First-principles data

With r²SCAN, we obtain for PtU2S4 in Fdd2 an electron band mass of 3.40 mₑ. With r²SCAN+U, we obtain for MgMnGe2O6 in P2_1/c an electron band mass of 0.39 mₑ. With r²SCAN, we obtain for BaCu2(AsO4)2 in P-1 an electron band mass of 43.00 mₑ. With r²SCAN+U, we obtain for Sr3MnHf2O9 in P-3m1 an electron band mass of 2.60 mₑ. Calculations on KBiSnI6 in P312 with r²SCAN+rVV10 yield an electron band mass of 1.00 mₑ. With r²SCAN+U, we obtain for PdCrSbO6 in P42nm an electron band mass of 1.10 mₑ. With r²SCAN, we obtain for zirconium(IV) oxide (ZrO2) in Pca2_1 an electron band mass of 2.40 mₑ. Calculations on Cm2PoO2 in I4/mmm with r²SCAN yield an electron band mass of 2.60 mₑ. With r²SCAN+rVV10, we obtain for RaPb3Br8 in Pm-3m an electron band mass of 0.40 mₑ. With r²SCAN+U, we obtain for CoMnWO6 in P-31c an electron band mass of 2.60 mₑ. With r²SCAN+rVV10, we obtain for RbNa2LiCl4 in Cmcm an electron band mass of 0.43 mₑ. With r²SCAN+rVV10, we obtain for Rb2YGaBr6 in P2_1/c an electron band mass of 0.96 mₑ. Calculations on Sc2AlCrO6 in R3 with r²SCAN+U yield an electron band mass of 37.00 mₑ. Calculations on C12H14CoN4O5Se2 in P-1 with r²SCAN+rVV10 yield an electron band mass of 7.90 mₑ. With r²SCAN, we obtain for PuMnBe2H8 in P-31m an electron band mass of 17.00 mₑ. With r²SCAN, we obtain for LiMnHfS4 in Imma an electron band mass of 0.96 mₑ. Calculations on BaSr2RhO6 in P2_1/c with r²SCAN yield an electron band mass of 6.60 mₑ. Calculations on BaCe2NpN5 in Immm with r²SCAN yield an electron band mass of 27.00 mₑ. With r²SCAN+U, we obtain for PbCo(SeO3)2 in Pna2_1 an electron band mass of 4.10 mₑ. Calculations on Pb2HgO2Cl2 in C2/m with r²SCAN+rVV10 yield an electron band mass of 0.53 mₑ. Calculations on Ho3NSe3 in C2/c with r²SCAN yield an electron band mass of 0.54 mₑ. With r²SCAN, we obtain for bismuth orthoborate (BiBO3) in P2_1/c an electron band mass of 1.30 mₑ. With r²SCAN+rVV10, we obtain for Cs2RuBr2F4 in Fmmm an electron band mass of 14.00 mₑ. With r²SCAN+rVV10, we obtain for Rb5N2I4 in P2/m an electron band mass of 4.40 mₑ. With r²SCAN+U, we obtain for Mn4Ta2O9 in P-3c1 an electron band mass of 1.20 mₑ. With r²SCAN+rVV10, we obtain for BaLa2S4 in Cmcm an electron band mass of 0.67 mₑ. Calculations on Na2MgCo3O8 in C2/m with r²SCAN+U yield an electron band mass of 1.40 mₑ. Calculations on mullite-type YMn2O5 with r²SCAN+U yield an electron band mass of 4.70 mₑ. Calculations on C12H14ClNO2S in P-1 with r²SCAN+rVV10 yield an electron band mass of 6.30 mₑ. With r²SCAN+rVV10, we obtain for C8H20AlN3 in P-1 an electron band mass of 0.86 mₑ. Calculations on AlV3O9 in C2/c with r²SCAN yield an electron band mass of 5.70 mₑ. Calculations on K3ZnNi2F9 in P-3m1 with r²SCAN+U yield an electron band mass of 4.20 mₑ.